Crystal & Space group & System & Theory & Remark & Result \\
\hline
Li4CuFeCl8 & No. 12 & Zn dopant on a Li site (ZnLi) (site 2 of 2), 1/8 substitution & DFT (PBE) & - & DOS within ~0.4 eV of EF 0.259 states/eV per atom; electron spin polarization in an energy window around EF -80.23 %; total spin magnetic moment of the cell 9 μB; highest spin magnetic moment among all atomic sites 3.685 μB \\
SnSi4C3Ge2 & No. 156 & - & DFT (PBE) & - & DOS within ~0.4 eV of EF 0.155 states/eV per atom \\
RuIr3O8 & No. 12 & - & TPSS & - & DOS within ~0.4 eV of EF 0.467 states/eV per atom \\
TiNbRu4Al2 & No. 166 & Zn dopant on an Al site (ZnAl), 1/8 substitution & r²SCAN+D3(BJ)+SOC & doubtful & DOS within ~0.4 eV of EF 0.522 states/eV per atom \\
TaNbVN3 & Amm2 & C substituting for N (next to 2 Ta and 4 V), 16.7% C & TPSS & doubtful & DOS within ~0.4 eV of EF 0.324 states/eV per atom \\
NbWS3Se & - & neutral Nb vacancy (VNb) in a sheet, supercell of 36 atoms & DFT (PBE) & doubtful & DOS within ~0.4 eV of EF 0.496 states/eV per atom \\
Ga2Al2N3P & No. 8 & - & DFT (PBE) & doubtful & DOS within ~0.4 eV of EF 0.030 states/eV per atom \\
Hf2Zr2C3N & No. 166 & neutral Zr vacancy (VZr), supercell of 32 atoms & MS2 & - & DOS within ~0.4 eV of EF 0.246 states/eV per atom \\
Hf3Co2RuB3 & Amm2 & - & DFT-LDA & doubtful: the average over energy may be far from the value at the Fermi level itself, and can even change the other way & DOS within ~0.4 eV of EF 0.387 states/eV per atom \\
TiTaAl6 & P4/mmm & neutral Al vacancy (next to 8 Al and 4 Ta), 32-atom cell & DFT (PBEsol) & - & DOS within ~0.4 eV of EF 0.438 states/eV per atom \\
NbWSe2Te2 & No. 156 & - & rev-vdW-DF2 & - & DOS within ~0.4 eV of EF 0.466 states/eV per atom \\
SrTaNb2O6 & No. 38 & H dopant on an O site (HO) (next to 2 Nb), 1/18 substitution & DFT-LDA & doubtful: the average over energy may be far from the value at the Fermi level itself, and can even change the other way & DOS within ~0.4 eV of EF 0.379 states/eV per atom \\